DFT results

When Sr3CaBi2 (Immm) is calculated with r²SCAN, the bulk modulus is 30 GPa.